Simulation summary

Task: estimate the r²SCAN result for Bi12SnO20 (#197) ([111] axis strained uniaxially by -3.6%) (remark: without LO-TO splitting).
Answer: top optical phonon 648 cm⁻¹

Q: What does r²SCAN give for Ni2In3 (#164) (remark: without LO-TO splitting)?
A: The top optical phonon is 208 cm⁻¹.

As measured, unstrained TiO2 (rutile, P42/mnm) has a highest zone-centre phonon of 826 cm⁻¹ (Raman-active B2g mode).
Q: What does r²SCAN give for ramsdellite TiO2 (Pnma) (-1.2% biaxial strain in the (100) plane) (remark: without LO-TO splitting)?
A: The top optical phonon is 874 cm⁻¹.

Task: estimate the GGA-PBEsol result for Al2STe2 (#109) (remark: without LO-TO splitting).
Answer: top optical phonon 460 cm⁻¹

Q: What does GGA-PBEsol give for KAlTe2 (#140) (remark: without LO-TO splitting)?
A: The top optical phonon is 337 cm⁻¹.

Task: estimate the MACE-MPA-0 (machine-learned potential) result for Mg2Hg2STe3 (#25) (remark: without LO-TO splitting).
Answer: top optical phonon 305 cm⁻¹

Task: estimate the SevenNet-0 (machine-learned potential) result for CsRbGaInO4 (#10) (remark: without LO-TO splitting).
Answer: top optical phonon 471 cm⁻¹

Q: What does GGA-PBEsol give for Mo2CrMn3 (#166) (under biaxial strain of +1% in the (0001) plane) (remark: without LO-TO splitting)?
A: The top optical phonon is 354 cm⁻¹.